We ran r2SCAN on the (10-13) twin interface in WC-type MoP and found that its nearest-neighbour Mo–Mo spacing (minimum) is 2.61 Å, its shortest Mo–P interatomic distance is 2.36 Å and its nearest-neighbour P–P spacing (minimum) is 2.97 Å.
When the Σ5 (001) twist grain boundary in C11b MoSi2 is calculated with r2SCAN, the nearest-neighbour Mo–Mo spacing (minimum) is 3.15 Å, the shortest Mo–Si interatomic distance is 2.50 Å and the nearest-neighbour Si–Si spacing (minimum) is 2.21 Å.
When the Σ55 (9-52)[11-2] symmetric tilt grain boundary in bcc Mo is calculated with r2SCAN, the nearest-neighbour Mo–Mo spacing (minimum) is 2.40 Å.